First-principles data

- PdNiZn2 (Pmmm): r2SCAN volume 12.8 Å³ per atom
- rhombohedral perovskite lanthanum aluminate: r2SCAN (remark: doubtful) hole mass (harmonic mean over directions) 1.699 m_e